DFT results

- F5K2NaOV in I4mm: DFT-r2SCAN magnetization M 0.1 μB per atom
- Ta3W4Mo2As in P4/nmm: DFT-r2SCAN enthalpy of formation -0.2 eV per atom